MoCoRh5In (space group Pmmm, no. 47)
functional: r2SCAN meta-GGA
formation energy: -0.19 eV/atom

ordered Hf0.75Ti0.25P (space group P3m1, no. 156)
functional: DFT-LDA
formation energy: -1.38 eV/atom